Relaxed structures from a DFT study of N on Si's site at the Si core of the Frank partial of vacancy type in SiC (P63mc)

They can include metastable forms and reference structures, such as a clean host or a free molecule. Learned potentials proposed many of the starting structures, and made any amorphous part.

The defect in the dipole's cell (C360NSi359, charge +1), relaxed in r2SCAN:
720
Lattice="15.9459 -19.0004 0.0069 16.0182 19.0004 0.1043 0 0 12.3107" pbc="T T T"
Si 15.967 -10.961 0.048
C 21.204 -8.994 0.072
Si 14.196 -8.346 0.067
Si 24.79 -8.043 0.065
C 14.189 -6.485 0.054
C 19.478 -6.543 0.063
Si 15.979 -5.984 0.062
Si 21.239 -5.864 0.073
C 16.043 -4.105 0.125
C 21.25 -4.002 0.095
C 10.71 -3.706 0.067
Si 17.797 -3.452 0.113
Si 12.547 -3.334 0.104
C 8.989 2.864 0.121
Si 21.25 3.99 0.148
C 10.687 5.603 0.117
Si 7.112 5.748 0.068
C 16.011 5.927 0.124
C 21.277 5.851 0.107
Si 12.457 6.372 0.12
Si 17.771 6.57 0.116
C 7.11 7.658 0.067
C 12.463 8.251 0.098
C 17.768 8.463 0.091
Si 10.655 8.679 0.088
Si 15.99 9.077 0.091
C 10.654 10.56 0.067
C 16.032 -9.012 0.191
C 17.875 -1.579 0.154
C 12.693 -1.512 0.189
Si 10.981 -0.87 0.237
Si 16.137 -0.943 0.166
Si 21.359 -0.918 0.153
C 16.129 0.922 0.196
Si 14.393 1.546 0.21
Si 19.541 1.548 0.225
C 14.296 3.405 0.164
C 19.494 3.419 0.158
Si 10.736 3.744 0.156
Si 16.034 4.054 0.155
C 11.046 0.918 0.296
C 21.277 0.912 0.308
Si 9.225 1.024 0.399
Si 6.354 0.232 1.221
C 4.491 -0.356 1.343
C 25.257 0.461 1.345
C 7.998 -3.315 1.405
C 2.626 -2.9 1.442
Si 4.455 -2.305 1.416
Si 0.786 0.323 1.423
C 16.78 -16.751 1.467
C 18.612 -14.2 1.519
C 13.233 -14.033 1.499
Si 15.03 -13.495 1.511
Si 20.39 -13.508 1.547
C 15.04 -11.572 1.541
C 9.732 -11.095 1.517
Si 13.281 -10.824 1.535
C 7.948 -8.385 1.5
Si 11.508 -8.142 1.537
C 6.165 -5.673 1.475
Si 7.969 -5.221 1.461
Si 24.228 -1.103 1.539
C 30.89 -0.305 1.535
Si 27.184 0.532 1.477
C 6.347 2.289 1.479
Si 2.662 2.874 1.468
C 20.366 -11.551 1.574
Si 18.558 -10.986 1.561
C 18.399 -9.024 1.582
C 13.261 -8.931 1.554
C 23.907 -8.748 1.601
N 16.836 -8.463 1.583
Si 22.101 -8.303 1.596
C 16.842 -6.761 1.6
C 22.11 -6.437 1.611
C 11.52 -6.263 1.556
Si 18.618 -5.986 1.614
Si 13.332 -5.82 1.591
Si 23.864 -5.711 1.601
C 18.63 -4.104 1.644
C 13.398 -3.98 1.639
C 23.841 -3.892 1.598
Si 20.392 -3.42 1.643
Si 9.816 -3.008 1.61
Si 25.496 -2.978 1.592
C 29.107 -2.933 1.566
C 27.365 2.524 1.561
Si 29.186 3.027 1.573
Si 8.038 3.309 1.633
Si 23.878 3.802 1.577
C 8.024 5.221 1.619
C 23.933 5.649 1.588
Si 25.753 6.006 1.6
Si 9.774 6.095 1.647
Si 20.415 6.509 1.643
C 9.788 7.98 1.629
Si 7.973 8.374 1.606
C 15.121 8.421 1.635
C 20.418 8.391 1.621
Si 23.993 8.726 1.607
Si 13.326 8.939 1.632
Si 18.654 9.077 1.625
C 13.315 10.839 1.608
C 18.641 10.976 1.606
Si 11.506 11.296 1.602
Si 22.202 11.417 1.601
Si 16.856 11.633 1.603
C 11.492 13.212 1.589
C 16.839 13.556 1.582
Si 13.215 14.086 1.58
Si 18.637 14.174 1.575
Si 14.969 16.754 1.553
Si 15.184 -3.433 1.652
C 15.281 -1.569 1.7
C 20.487 -1.557 1.685
Si 13.553 -0.92 1.726
Si 18.732 -0.943 1.696
Si 16.961 1.558 1.734
C 11.682 3.319 1.707
C 16.897 3.434 1.697
C 22.094 3.359 1.691
Si 13.413 3.987 1.698
Si 18.643 4.054 1.692
C 13.372 5.838 1.664
C 18.641 5.93 1.659
Si 15.126 6.534 1.659
C 9.951 -1.179 1.806
C 13.572 0.921 1.758
C 18.698 0.921 1.754
Si 11.832 1.505 1.809
Si 22.169 1.514 1.884
C 8.765 -0.067 2.046
C 7.282 -0.557 2.609
Si 24.479 1.277 2.832
C 16.039 -9.008 2.938
Si 7.179 -2.508 2.899
Si 3.564 0.305 2.915
C 14.04 -16.688 3.003
Si 15.871 -16.1 3.012
C 15.914 -14.17 3.043
Si 12.381 -13.294 3.042
Si 15.968 -10.958 3.045
Si 8.847 -7.846 3.04
C 8.834 -5.947 3.018
Si 5.312 -4.946 3.006
C 5.345 -3.002 2.966
C 1.716 -0.323 2.952
C 28.058 -0.267 3.039
C 3.584 2.239 2.998
Si 5.401 2.911 3.024
Si 17.712 -13.564 3.061
C 17.717 -11.641 3.094
C 12.385 -11.379 3.068
Si 21.249 -10.88 3.121
Si 10.636 -10.567 3.059
C 21.206 -8.995 3.111
C 10.606 -8.676 3.069
Si 19.425 -8.415 3.138
Si 14.198 -8.346 3.054
Si 24.79 -8.043 3.139
C 14.19 -6.484 3.123
C 24.795 -6.172 3.139
Si 10.659 -5.567 3.095
Si 26.519 -5.27 3.134
C 10.71 -3.706 3.145
Si 22.991 -3.316 3.136
C 26.491 -3.34 3.128
Si 28.157 -2.334 3.1
C 23.155 -1.421 3.111
Si 29.958 0.356 3.071
C 24.7 3.096 3.094
Si 26.544 3.328 3.11
C 5.375 4.882 3.075
C 26.603 5.252 3.134
Si 7.112 5.749 3.143
Si 23.074 6.331 3.139
C 7.111 7.658 3.14
C 23.078 8.206 3.145
C 10.655 10.56 3.142
C 21.306 10.848 3.143
C 15.972 10.98 3.147
Si 14.172 11.55 3.142
Si 19.537 11.587 3.141
C 14.145 13.493 3.122
C 19.528 13.508 3.119
Si 15.927 14.187 3.117
C 15.901 16.118 3.095
Si 17.725 16.75 3.083
C 19.479 -6.544 3.16
Si 15.978 -5.981 3.153
Si 21.239 -5.864 3.156
C 16.042 -4.102 3.167
C 21.251 -4.002 3.174
Si 17.797 -3.452 3.188
Si 12.547 -3.334 3.183
C 17.875 -1.579 3.228
Si 16.136 -0.942 3.239
Si 21.359 -0.917 3.229
C 8.989 2.865 3.197
C 14.296 3.406 3.242
C 19.494 3.419 3.235
Si 10.736 3.744 3.233
Si 21.25 3.99 3.225
Si 16.034 4.054 3.232
C 10.687 5.603 3.194
C 16.011 5.927 3.202
C 21.277 5.851 3.184
Si 12.457 6.372 3.198
Si 17.771 6.57 3.194
C 12.463 8.251 3.175
C 17.768 8.463 3.169
Si 10.655 8.679 3.164
Si 21.321 8.957 3.156
Si 15.99 9.077 3.169
C 12.693 -1.512 3.266
Si 10.981 -0.869 3.315
C 16.129 0.922 3.272
Si 14.393 1.546 3.287
Si 19.541 1.549 3.302
C 11.046 0.918 3.373
C 21.277 0.913 3.383
Si 9.225 1.025 3.476
Si 6.354 0.232 4.298
C 4.491 -0.356 4.421
C 25.259 0.463 4.423
C 16.781 -16.75 4.545
Si 7.97 -5.221 4.539
C 7.999 -3.315 4.483
C 2.626 -2.9 4.52
Si 4.455 -2.305 4.494
Si 0.786 0.324 4.501
Si 2.663 2.876 4.546
C 18.616 -14.198 4.597
C 13.24 -14.023 4.575
Si 15.038 -13.474 4.579
Si 20.404 -13.518 4.626
C 15.06 -11.528 4.595
C 9.734 -11.095 4.595
Si 18.61 -11.001 4.643
Si 13.295 -10.814 4.603
C 13.313 -8.926 4.607
C 7.95 -8.385 4.579
Si 16.864 -8.438 4.626
Si 11.529 -8.142 4.604
C 11.523 -6.263 4.631
C 6.166 -5.673 4.553
C 29.107 -2.933 4.643
Si 24.23 -1.102 4.617
C 30.89 -0.304 4.613
Si 27.186 0.534 4.555
C 6.346 2.29 4.555
C 27.368 2.528 4.639
Si 14.969 16.755 4.631
C 20.396 -11.587 4.653
C 18.601 -9.1 4.666
C 23.907 -8.75 4.672
Si 22.1 -8.305 4.67
C 16.852 -6.566 4.688
C 22.113 -6.439 4.689
Si 18.614 -5.926 4.7
Si 13.336 -5.829 4.671
Si 23.864 -5.712 4.679
C 18.648 -4.063 4.724
C 13.401 -3.985 4.714
C 23.842 -3.892 4.676
Si 15.187 -3.435 4.723
Si 20.4 -3.403 4.722
Si 9.817 -3.009 4.688
Si 25.496 -2.978 4.67
Si 29.19 3.032 4.651
Si 8.038 3.308 4.709
Si 23.878 3.802 4.654
C 8.025 5.219 4.694
C 23.934 5.649 4.666
C 13.371 5.839 4.741
C 18.642 5.93 4.736
Si 25.754 6.007 4.678
Si 9.775 6.095 4.724
Si 15.125 6.534 4.737
Si 20.415 6.509 4.721
C 9.789 7.98 4.705
Si 7.974 8.372 4.682
C 15.121 8.421 4.712
C 20.418 8.391 4.699
Si 23.995 8.726 4.686
Si 13.326 8.939 4.709
Si 18.654 9.077 4.703
C 13.315 10.839 4.685
C 18.641 10.976 4.684
Si 11.506 11.296 4.679
Si 22.203 11.417 4.679
Si 16.856 11.633 4.681
C 11.492 13.212 4.666
C 16.839 13.556 4.66
Si 13.215 14.086 4.658
Si 18.637 14.174 4.653
C 15.283 -1.569 4.772
C 20.493 -1.545 4.763
Si 13.554 -0.92 4.802
Si 18.733 -0.941 4.772
C 13.573 0.921 4.836
C 18.698 0.923 4.83
Si 16.961 1.558 4.811
C 11.682 3.319 4.784
C 16.897 3.434 4.775
C 22.094 3.359 4.768
Si 13.412 3.988 4.775
Si 18.643 4.054 4.77
C 9.952 -1.179 4.883
Si 11.832 1.504 4.887
Si 22.169 1.514 4.961
C 8.765 -0.068 5.124
C 7.282 -0.557 5.687
Si 24.48 1.279 5.909
C 5.345 -3.002 6.044
Si 7.179 -2.508 5.976
C 1.716 -0.322 6.03
Si 3.564 0.305 5.993
C 14.041 -16.685 6.08
Si 15.871 -16.092 6.088
C 15.912 -14.158 6.12
Si 17.713 -13.555 6.139
Si 12.385 -13.289 6.119
C 12.396 -11.373 6.142
Si 10.644 -10.566 6.135
C 10.623 -8.676 6.142
Si 8.856 -7.846 6.114
C 8.836 -5.947 6.095
Si 5.312 -4.946 6.084
C 28.059 -0.266 6.116
Si 29.959 0.358 6.149
C 3.584 2.239 6.076
Si 5.403 2.908 6.104
C 17.719 -11.634 6.17
Si 15.951 -10.962 6.158
Si 21.263 -10.887 6.2
C 15.945 -9.068 6.156
C 21.248 -8.998 6.208
Si 14.19 -8.36 6.171
Si 19.477 -8.432 6.211
Si 24.79 -8.044 6.216
C 14.2 -6.486 6.203
C 19.48 -6.547 6.229
C 24.795 -6.173 6.216
Si 15.982 -5.928 6.229
Si 21.237 -5.864 6.232
Si 10.662 -5.569 6.172
Si 26.519 -5.27 6.212
C 10.713 -3.707 6.222
Si 22.993 -3.316 6.215
C 26.491 -3.34 6.205
Si 28.157 -2.334 6.177
C 23.157 -1.42 6.189
C 24.701 3.097 6.171
Si 26.546 3.33 6.188
C 5.38 4.872 6.157
C 26.606 5.254 6.212
Si 7.116 5.744 6.222
Si 23.075 6.332 6.217
C 7.122 7.652 6.22
C 23.079 8.206 6.223
C 17.767 8.462 6.246
Si 10.655 8.678 6.242
Si 21.322 8.957 6.234
Si 15.989 9.077 6.247
C 10.655 10.559 6.219
C 21.307 10.848 6.221
C 15.971 10.98 6.224
Si 14.171 11.55 6.22
Si 19.538 11.587 6.219
C 14.144 13.493 6.2
C 19.528 13.508 6.196
Si 15.926 14.187 6.195
C 15.9 16.118 6.172
Si 17.725 16.751 6.161
C 16.035 -4.063 6.261
C 21.254 -4 6.252
Si 17.797 -3.435 6.269
Si 12.551 -3.335 6.26
C 17.876 -1.567 6.308
C 12.695 -1.512 6.343
Si 16.135 -0.94 6.316
Si 21.362 -0.913 6.308
C 16.127 0.924 6.35
C 8.989 2.864 6.275
C 14.295 3.407 6.319
C 19.494 3.42 6.313
Si 10.735 3.744 6.31
Si 21.25 3.99 6.303
Si 16.033 4.054 6.31
C 10.687 5.602 6.271
C 16.011 5.927 6.28
C 21.277 5.851 6.262
Si 12.457 6.372 6.275
Si 17.77 6.57 6.272
C 12.464 8.251 6.252
Si 10.983 -0.87 6.392
Si 14.392 1.548 6.365
Si 19.541 1.55 6.379
C 11.046 0.917 6.451
C 21.279 0.916 6.462
Si 9.225 1.024 6.554
Si 6.354 0.231 7.377
C 4.491 -0.356 7.498
C 25.259 0.463 7.501
C 16.78 -16.745 7.622
C 6.167 -5.673 7.63
Si 7.971 -5.222 7.616
C 8 -3.316 7.56
C 2.626 -2.9 7.598
Si 4.455 -2.305 7.571
Si 0.786 0.327 7.578
Si 27.186 0.535 7.633
C 6.347 2.286 7.634
Si 2.663 2.878 7.623
C 18.616 -14.198 7.674
C 13.236 -14.027 7.654
Si 15.033 -13.479 7.667
Si 20.405 -13.52 7.703
C 15.05 -11.556 7.697
C 20.399 -11.588 7.73
C 9.739 -11.093 7.672
Si 18.61 -10.998 7.717
Si 13.293 -10.815 7.69
C 18.598 -9.097 7.737
C 13.283 -8.924 7.709
Si 16.839 -8.451 7.733
C 7.958 -8.385 7.655
Si 11.526 -8.143 7.693
C 11.524 -6.263 7.711
Si 13.34 -5.829 7.747
Si 25.497 -2.977 7.748
C 29.107 -2.933 7.721
Si 24.231 -1.102 7.695
C 30.89 -0.303 7.69
C 27.367 2.527 7.716
Si 29.188 3.032 7.729
Si 23.88 3.803 7.732
C 23.936 5.65 7.743
C 11.492 13.211 7.745
C 16.839 13.556 7.737
Si 13.215 14.086 7.736
Si 18.637 14.174 7.73
Si 14.969 16.755 7.708
C 23.92 -8.751 7.757
Si 22.118 -8.307 7.752
C 16.847 -6.568 7.76
C 22.116 -6.439 7.767
Si 18.612 -5.933 7.77
Si 23.865 -5.712 7.757
C 18.648 -4.064 7.799
C 13.401 -3.984 7.794
C 23.844 -3.892 7.754
Si 15.183 -3.418 7.807
Si 20.399 -3.402 7.798
Si 9.818 -3.009 7.765
C 20.493 -1.544 7.84
Si 8.038 3.306 7.788
C 22.095 3.361 7.846
Si 18.642 4.053 7.848
C 8.027 5.217 7.774
C 13.371 5.839 7.819
C 18.641 5.93 7.814
Si 25.757 6.008 7.755
Si 9.776 6.094 7.803
Si 15.125 6.534 7.814
Si 20.415 6.508 7.799
C 9.793 7.978 7.784
Si 7.98 8.37 7.761
C 15.12 8.421 7.79
C 20.418 8.391 7.776
Si 23.998 8.726 7.763
Si 13.326 8.939 7.787
Si 18.654 9.077 7.78
C 13.313 10.839 7.763
C 18.641 10.976 7.761
Si 11.504 11.295 7.757
Si 22.207 11.417 7.756
Si 16.856 11.633 7.759
C 15.281 -1.557 7.855
Si 13.553 -0.916 7.881
Si 18.735 -0.937 7.851
C 13.571 0.924 7.914
C 18.698 0.926 7.909
Si 16.96 1.557 7.889
C 11.68 3.32 7.862
C 16.897 3.434 7.853
Si 13.412 3.988 7.853
C 9.953 -1.18 7.961
Si 11.831 1.505 7.965
Si 22.169 1.516 8.04
C 8.766 -0.068 8.202
C 7.283 -0.558 8.765
Si 24.48 1.279 8.987
C 5.345 -3.002 9.121
Si 7.18 -2.508 9.054
C 1.716 -0.322 9.107
Si 3.564 0.305 9.07
C 14.041 -16.685 9.158
Si 15.871 -16.093 9.168
C 15.913 -14.159 9.204
Si 17.713 -13.555 9.216
Si 12.385 -13.289 9.199
C 17.719 -11.634 9.249
C 12.395 -11.373 9.229
Si 15.95 -10.962 9.247
Si 10.644 -10.566 9.216
C 10.622 -8.676 9.23
Si 8.855 -7.846 9.197
C 8.836 -5.947 9.173
Si 10.662 -5.569 9.249
Si 5.312 -4.946 9.161
C 28.058 -0.266 9.194
Si 29.959 0.358 9.226
C 3.584 2.239 9.153
Si 5.403 2.908 9.181
C 24.701 3.097 9.249
C 5.38 4.872 9.235
C 15.9 16.118 9.25
Si 17.725 16.751 9.238
Si 21.263 -10.887 9.276
C 15.944 -9.068 9.293
C 21.248 -8.998 9.286
Si 14.19 -8.36 9.262
Si 19.476 -8.432 9.277
Si 24.79 -8.044 9.299
C 14.199 -6.486 9.285
C 19.48 -6.546 9.305
C 24.795 -6.173 9.295
Si 15.982 -5.928 9.297
Si 21.237 -5.864 9.307
Si 26.519 -5.27 9.29
C 16.035 -4.064 9.34
C 21.254 -4 9.328
C 10.713 -3.707 9.301
Si 17.797 -3.436 9.343
Si 12.551 -3.335 9.338
Si 22.993 -3.316 9.292
C 26.491 -3.34 9.284
Si 28.157 -2.334 9.255
C 23.157 -1.421 9.266
Si 26.546 3.33 9.265
C 26.606 5.254 9.29
Si 7.116 5.744 9.3
C 21.277 5.851 9.34
Si 23.075 6.332 9.294
Si 17.77 6.57 9.349
C 7.122 7.652 9.298
C 23.08 8.206 9.299
C 12.464 8.251 9.331
C 17.767 8.462 9.324
Si 10.655 8.678 9.321
Si 21.322 8.957 9.31
Si 15.989 9.077 9.324
C 10.654 10.559 9.301
C 21.307 10.848 9.297
C 15.971 10.98 9.302
Si 14.171 11.55 9.298
Si 19.538 11.587 9.295
C 14.144 13.493 9.278
C 19.528 13.508 9.273
Si 15.926 14.187 9.272
C 17.876 -1.567 9.385
C 12.696 -1.513 9.422
Si 16.135 -0.941 9.399
Si 21.362 -0.913 9.385
C 16.127 0.923 9.43
Si 14.392 1.547 9.443
C 8.989 2.864 9.354
C 14.295 3.406 9.397
C 19.494 3.42 9.391
Si 10.735 3.743 9.389
Si 21.25 3.99 9.381
Si 16.033 4.054 9.388
C 10.687 5.602 9.351
C 16.011 5.927 9.357
Si 12.457 6.372 9.354
Si 10.983 -0.87 9.471
C 11.046 0.917 9.529
C 21.279 0.915 9.54
Si 19.541 1.549 9.458
Si 9.225 1.023 9.632
Si 6.353 0.232 10.455
C 7.999 -3.315 10.638
Si 4.455 -2.305 10.649
C 4.491 -0.356 10.576
C 25.259 0.463 10.578
C 16.78 -16.75 10.7
C 13.239 -14.024 10.733
C 9.734 -11.095 10.749
C 7.95 -8.385 10.732
C 6.166 -5.673 10.708
Si 7.97 -5.221 10.693
C 2.626 -2.9 10.675
Si 0.786 0.324 10.655
Si 27.186 0.535 10.71
C 6.346 2.29 10.713
Si 2.663 2.876 10.7
C 18.616 -14.198 10.752
Si 15.037 -13.476 10.754
Si 20.404 -13.518 10.779
C 20.396 -11.587 10.807
C 15.058 -11.532 10.797
Si 18.609 -11.001 10.791
Si 13.294 -10.815 10.777
C 18.6 -9.099 10.809
C 13.31 -8.927 10.81
C 23.906 -8.751 10.842
Si 16.863 -8.438 10.84
Si 22.099 -8.305 10.835
Si 11.528 -8.142 10.781
C 16.852 -6.567 10.831
C 22.113 -6.439 10.844
C 11.522 -6.263 10.79
Si 18.614 -5.925 10.84
Si 13.336 -5.829 10.822
Si 23.864 -5.712 10.834
C 23.842 -3.892 10.832
Si 9.817 -3.009 10.842
Si 25.496 -2.978 10.826
C 29.107 -2.933 10.799
Si 24.23 -1.103 10.773
C 30.89 -0.304 10.768
C 27.368 2.528 10.794
Si 29.189 3.032 10.806
Si 23.878 3.802 10.81
C 23.934 5.649 10.821
Si 25.754 6.007 10.833
Si 7.974 8.371 10.841
Si 23.995 8.725 10.84
C 13.315 10.839 10.841
C 18.641 10.976 10.838
Si 11.506 11.295 10.836
Si 22.203 11.417 10.833
Si 16.856 11.633 10.836
C 11.492 13.212 10.823
C 16.839 13.556 10.815
Si 13.215 14.086 10.813
Si 18.637 14.174 10.808
Si 14.969 16.755 10.786
C 18.648 -4.063 10.874
C 13.401 -3.986 10.875
Si 15.188 -3.437 10.891
Si 20.4 -3.403 10.874
C 15.284 -1.571 10.94
C 20.493 -1.545 10.917
Si 18.733 -0.941 10.93
Si 8.038 3.307 10.867
C 11.682 3.318 10.94
C 16.897 3.434 10.931
C 22.094 3.359 10.924
Si 13.412 3.987 10.931
Si 18.643 4.054 10.925
C 8.024 5.219 10.853
C 13.371 5.838 10.897
C 18.641 5.93 10.892
Si 9.775 6.095 10.881
Si 15.125 6.534 10.892
Si 20.415 6.509 10.876
C 9.789 7.979 10.863
C 15.121 8.421 10.868
C 20.418 8.391 10.854
Si 13.326 8.939 10.865
Si 18.654 9.077 10.858
C 9.952 -1.179 11.038
Si 13.555 -0.921 10.961
C 13.573 0.921 10.992
C 18.698 0.922 10.988
Si 11.832 1.504 11.043
Si 16.961 1.558 10.968
Si 22.168 1.514 11.119
C 8.765 -0.068 11.28
C 7.282 -0.557 11.843
Si 7.179 -2.508 12.131
Si 3.564 0.305 12.148
Si 24.479 1.277 12.065
C 14.04 -16.688 12.236
Si 15.871 -16.1 12.244
Si 5.312 -4.946 12.239
C 5.345 -3.002 12.199
C 1.716 -0.323 12.184
C 3.584 2.239 12.231
C 15.914 -14.171 12.281
Si 17.712 -13.564 12.294
Si 12.381 -13.294 12.276
C 17.717 -11.641 12.324
C 12.385 -11.379 12.303
Si 10.636 -10.567 12.292
C 10.605 -8.676 12.303
Si 8.847 -7.846 12.271
C 8.834 -5.947 12.25
Si 10.659 -5.567 12.327
Si 28.157 -2.334 12.333
C 23.155 -1.422 12.344
C 28.058 -0.267 12.272
Si 29.958 0.356 12.304
Si 5.401 2.911 12.261
C 24.7 3.095 12.327
Si 26.544 3.328 12.343
C 5.375 4.882 12.316
C 15.901 16.118 12.328
Si 17.725 16.75 12.315
Si 21.248 -10.88 12.355
Si 19.423 -8.414 12.351
C 24.794 -6.172 12.372
Si 26.519 -5.27 12.368
Si 22.992 -3.316 12.37
C 26.491 -3.34 12.361
C 26.602 5.251 12.368
Si 23.074 6.331 12.371
C 23.078 8.206 12.377
Si 21.321 8.957 12.388
C 21.306 10.848 12.375
C 15.972 10.98 12.38
Si 14.172 11.55 12.375
Si 19.537 11.587 12.373
C 14.145 13.493 12.355
C 19.528 13.508 12.351
Si 15.927 14.187 12.35
